[GGA-PBEsol] cubic Ba2MgSeO6 (No. 225): Poisson's ratio (Hill average) = 0.242, longitudinal speed of sound in a polycrystal = 6.135 km/s, transverse speed of sound in a polycrystal = 3.580 km/s, elastic Debye temperature = 509.8 K
[r²SCAN] orthorhombic In4Sb3Se (No. 25): formation energy = -0.15 eV per atom
[GGA-PBEsol] orthorhombic SnGe3Si (No. 44): volume = 24.3 Å³ per atom
[r²SCAN] NbNiSi (P63mc): resistivity times mean free path, ρλ (along c) = 9.288 10⁻¹⁶ Ω m²
[LDA] tetragonal Hf2CuAs4 (No. 115) (remark: doubtful: it includes the strain energy of another functional's geometry): formation energy = -0.64 eV per atom
[r²SCAN] monoclinic BaRuCdH6 (No. 8): electron effective mass = 0.96 electron masses
[RPA@r2SCAN] orthorhombic SrCd2O3 (No. 71): formation energy = -1.78 eV per atom
[GGA-PBEsol] orthorhombic W3VCN (No. 44): density of states within about 0.2 eV of the Fermi level = 0.407 states/eV per atom, shear modulus (Hill average) = 184.4 GPa, Young's modulus (Hill average) = 465.1 GPa, Poisson's ratio (Hill average) = 0.261, longitudinal speed of sound in a polycrystal = 6.170 km/s, transverse speed of sound in a polycrystal = 3.508 km/s